Compound; Symmetry; System; Method; Remark; Local Arrhenius slope at 300 °C, as an activation energy, of the net-transport (not tracer) diffusivity of Os [eV]; lg D of Os at 100 °C, mass-transport diffusivity rather than tracer diffusivity, D in cm² s⁻¹; lg D of Os at 300 °C, mass-transport diffusivity rather than tracer diffusivity, D in cm² s⁻¹; lg D of Os at 400 °C, mass-transport diffusivity rather than tracer diffusivity, D in cm² s⁻¹
OsSi; Pm-3m; 0.2 at.% excess Si; RPBE + transition-state theory with r2SCAN vibrations; "the same calculation in r2SCAN missed its lab check on diffusion in compounds; a lower path may exist"; 3.19; -51.2; -36.1; -31.9